{"compound": "MnAl2Te4", "space_group": "I-42m", "method": "r2SCAN+rVV10", "average linear coefficient of thermal expansion (CTE) at 100 K [ppm/°C]": 4.5, "average linear coefficient of thermal expansion (CTE) at 200 K [ppm/°C]": 6.8, "average linear coefficient of thermal expansion (CTE) at 300 K [ppm/°C]": 7.5, "average linear coefficient of thermal expansion (CTE) at 400 K [ppm/°C]": 7.7, "average linear coefficient of thermal expansion (CTE) at 500 K [ppm/°C]": 7.9, "average linear coefficient of thermal expansion (CTE) at 700 K [ppm/°C]": 8.0}
{"compound": "type-II clathrate Ge", "measured": "Ge (cubic, Fd-3m): linear thermal expansion coefficient 6.1 10⁻⁶/K", "method": "DFT (r2SCAN)", "average linear coefficient of thermal expansion (CTE) at 100 K [ppm/°C]": 3.0, "average linear coefficient of thermal expansion (CTE) at 200 K [ppm/°C]": 5.7, "average linear coefficient of thermal expansion (CTE) at 300 K [ppm/°C]": 6.5, "average linear coefficient of thermal expansion (CTE) at 400 K [ppm/°C]": 6.8, "average linear coefficient of thermal expansion (CTE) at 500 K [ppm/°C]": 7.0, "average linear coefficient of thermal expansion (CTE) at 700 K [ppm/°C]": 7.1}
{"compound": "Fe2MnSi", "space_group": "Fm-3m", "method": "DFT (r2SCAN)", "average linear coefficient of thermal expansion (CTE) at 1000 K [ppm/°C]": 11.2, "average linear coefficient of thermal expansion (CTE) at 1300 K [ppm/°C]": 11.5}
{"compound": "MgZn3Se4", "space_group": "P-43m", "method": "DFT (r2SCAN)", "average linear coefficient of thermal expansion (CTE) at 100 K [ppm/°C]": 3.4, "average linear coefficient of thermal expansion (CTE) at 200 K [ppm/°C]": 6.5, "average linear coefficient of thermal expansion (CTE) at 300 K [ppm/°C]": 7.4, "average linear coefficient of thermal expansion (CTE) at 400 K [ppm/°C]": 7.8, "average linear coefficient of thermal expansion (CTE) at 500 K [ppm/°C]": 8.0, "average linear coefficient of thermal expansion (CTE) at 700 K [ppm/°C]": 8.1}
{"compound": "Th3P4-type La3Se4", "method": "r2SCAN+rVV10", "average linear coefficient of thermal expansion (CTE) at 100 K [ppm/°C]": 12.6, "average linear coefficient of thermal expansion (CTE) at 200 K [ppm/°C]": 14.7, "average linear coefficient of thermal expansion (CTE) at 300 K [ppm/°C]": 15.3, "average linear coefficient of thermal expansion (CTE) at 400 K [ppm/°C]": 15.5, "average linear coefficient of thermal expansion (CTE) at 500 K [ppm/°C]": 15.6, "average linear coefficient of thermal expansion (CTE) at 700 K [ppm/°C]": 15.8}
{"compound": "Cu2GaAlS4", "space_group": "I-4", "method": "DFT (r2SCAN)", "average linear coefficient of thermal expansion (CTE) at 100 K [ppm/°C]": 3.9, "average linear coefficient of thermal expansion (CTE) at 200 K [ppm/°C]": 7.5, "average linear coefficient of thermal expansion (CTE) at 300 K [ppm/°C]": 8.9, "average linear coefficient of thermal expansion (CTE) at 400 K [ppm/°C]": 9.5, "average linear coefficient of thermal expansion (CTE) at 500 K [ppm/°C]": 9.8, "average linear coefficient of thermal expansion (CTE) at 700 K [ppm/°C]": 10.0}
{"compound": "CuAu-type InGaP2", "method": "DFT (r2SCAN)", "average linear coefficient of thermal expansion (CTE) at 1000 K [ppm/°C]": 6.3, "average linear coefficient of thermal expansion (CTE) at 1300 K [ppm/°C]": 6.3}
{"compound": "In4As3P", "space_group": "P-43m", "method": "r2SCAN+rVV10", "average linear coefficient of thermal expansion (CTE) at 100 K [ppm/°C]": 1.9, "average linear coefficient of thermal expansion (CTE) at 200 K [ppm/°C]": 4.2, "average linear coefficient of thermal expansion (CTE) at 300 K [ppm/°C]": 4.9, "average linear coefficient of thermal expansion (CTE) at 400 K [ppm/°C]": 5.2, "average linear coefficient of thermal expansion (CTE) at 500 K [ppm/°C]": 5.3, "average linear coefficient of thermal expansion (CTE) at 700 K [ppm/°C]": 5.4}
{"compound": "Ga4AsP3", "space_group": "P-43m", "method": "DFT (r2SCAN)", "average linear coefficient of thermal expansion (CTE) at 1000 K [ppm/°C]": 6.6, "average linear coefficient of thermal expansion (CTE) at 1300 K [ppm/°C]": 6.7}
{"compound": "eulytite-type Bi4Ge3O12", "method": "DFT (r2SCAN)", "average linear coefficient of thermal expansion (CTE) at 1000 K [ppm/°C]": 8.4, "average linear coefficient of thermal expansion (CTE) at 1300 K [ppm/°C]": 8.5}
{"compound": "chalcopyrite ZnGeAs2", "method": "DFT (r2SCAN)", "average linear coefficient of thermal expansion (CTE) at 1000 K [ppm/°C]": 7.9, "average linear coefficient of thermal expansion (CTE) at 1300 K [ppm/°C]": 7.9}
{"compound": "Ca4Bi2O9", "space_group": "P-3c1", "method": "DFT (r2SCAN)", "average linear coefficient of thermal expansion (CTE) at 100 K [ppm/°C]": 3.0, "average linear coefficient of thermal expansion (CTE) at 200 K [ppm/°C]": 6.7, "average linear coefficient of thermal expansion (CTE) at 300 K [ppm/°C]": 8.4, "average linear coefficient of thermal expansion (CTE) at 400 K [ppm/°C]": 9.2, "average linear coefficient of thermal expansion (CTE) at 500 K [ppm/°C]": 9.6, "average linear coefficient of thermal expansion (CTE) at 700 K [ppm/°C]": 10.1}
{"compound": "Heusler Co2MnSi", "method": "DFT (r2SCAN)", "average linear coefficient of thermal expansion (CTE) at 100 K [ppm/°C]": 3.4, "average linear coefficient of thermal expansion (CTE) at 200 K [ppm/°C]": 7.0, "average linear coefficient of thermal expansion (CTE) at 300 K [ppm/°C]": 8.2, "average linear coefficient of thermal expansion (CTE) at 400 K [ppm/°C]": 8.8, "average linear coefficient of thermal expansion (CTE) at 500 K [ppm/°C]": 9.0, "average linear coefficient of thermal expansion (CTE) at 700 K [ppm/°C]": 9.3}
{"compound": "Zn2SnO4", "space_group": "P4122", "method": "DFT (r2SCAN)", "average linear coefficient of thermal expansion (CTE) at 100 K [ppm/°C]": 2.5, "average linear coefficient of thermal expansion (CTE) at 200 K [ppm/°C]": 5.5, "average linear coefficient of thermal expansion (CTE) at 300 K [ppm/°C]": 7.1, "average linear coefficient of thermal expansion (CTE) at 400 K [ppm/°C]": 7.9, "average linear coefficient of thermal expansion (CTE) at 500 K [ppm/°C]": 8.4, "average linear coefficient of thermal expansion (CTE) at 700 K [ppm/°C]": 8.8}
{"compound": "Fe5SiB2", "space_group": "I4/mcm", "method": "DFT (r2SCAN)", "average linear coefficient of thermal expansion (CTE) at 1000 K [ppm/°C]": 9.2, "average linear coefficient of thermal expansion (CTE) at 1300 K [ppm/°C]": 9.1}
{"compound": "CaMgGeO4", "space_group": "Pnma", "method": "DFT (r2SCAN)", "average linear coefficient of thermal expansion (CTE) at 1000 K [ppm/°C]": 11.6, "average linear coefficient of thermal expansion (CTE) at 1300 K [ppm/°C]": 11.7}